DFT results

an isolated pair of neutral Li and Tc atoms, lowest electronic state found, relative to the separate atoms by scalar-relativistic CCSD(T) (remark: not checked against measurements) -> interaction energy (1.4 Å apart) 4.639 eV, interaction energy (1.5 Å apart) 3.263 eV, interaction energy (1.6 Å apart) 2.238 eV, interaction energy (1.8 Å apart) 0.803 eV, interaction energy (2 Å apart) -0.102 eV
H–Sn pair (neutral atoms, isolated), lowest potential curve found, separated-atom asymptote set to zero by scalar-relativistic PBE0 (remark: not checked against measurements) -> interaction energy (0.6 Å apart) 67.34 eV, interaction energy (0.7 Å apart) 41.16 eV, interaction energy (0.8 Å apart) 25.74 eV, interaction energy (0.9 Å apart) 15.70 eV, interaction energy (1 Å apart) 9.089 eV, interaction energy (1.1 Å apart) 4.704 eV
Xe–La pair (neutral atoms, isolated), lowest potential curve found, separated-atom asymptote set to zero by scalar-relativistic MP2 (remark: not checked against measurements) -> interaction energy (0.9 Å apart) 528.2 eV, interaction energy (1 Å apart) 352.8 eV, interaction energy (1.2 Å apart) 175.5 eV, interaction energy (1.3 Å apart) 127.1 eV, interaction energy (1.5 Å apart) 67.97 eV, interaction energy (1.6 Å apart) 48.89 eV
He–Ne pair (neutral atoms, isolated), lowest potential curve found, separated-atom asymptote set to zero by scalar-relativistic PBE0 (remark: the same calculation in r2SCAN missed its lab check on noble gases' repulsion below 80 eV) -> interaction energy (0.25 Å apart) 328.7 eV, interaction energy (0.3 Å apart) 217.6 eV, interaction energy (0.35 Å apart) 150.5 eV, interaction energy (0.4 Å apart) 108.5 eV, interaction energy (0.45 Å apart) 81.64 eV, interaction energy (0.5 Å apart) 63.99 eV
Be–Sb pair (neutral atoms, isolated), lowest potential curve found, separated-atom asymptote set to zero by scalar-relativistic Hartree-Fock (remark: not checked against measurements) -> interaction energy (0.9 Å apart) 69.21 eV, interaction energy (1 Å apart) 46.51 eV, interaction energy (1.1 Å apart) 32.21 eV, interaction energy (1.2 Å apart) 22.74 eV, interaction energy (1.3 Å apart) 16.18 eV, interaction energy (1.4 Å apart) 11.54 eV
Mg–Zn pair (neutral atoms, isolated), lowest potential curve found, separated-atom asymptote set to zero by scalar-relativistic LDA (remark: not checked against measurements) -> interaction energy (3 Å apart) -0.206 eV
an isolated pair of neutral Zn and Tl atoms, lowest electronic state found, relative to the separate atoms by scalar-relativistic ωB97M-V (remark: not checked against measurements; lacks spin-orbit coupling, which matters here) -> interaction energy (1.8 Å apart) 6.557 eV, interaction energy (2 Å apart) 2.742 eV, interaction energy (2.2 Å apart) 1.028 eV, interaction energy (2.4 Å apart) 0.263 eV, interaction energy (2.6 Å apart) -0.061 eV
an isolated pair of neutral Tc and Sb atoms, lowest electronic state found, relative to the separate atoms by scalar-relativistic Hartree-Fock (remark: not checked against measurements) -> interaction energy (1.4 Å apart) 54.10 eV, interaction energy (1.5 Å apart) 36.42 eV, interaction energy (1.6 Å apart) 24.60 eV, interaction energy (1.8 Å apart) 11.30 eV, interaction energy (2 Å apart) 4.846 eV, interaction energy (2.2 Å apart) 1.845 eV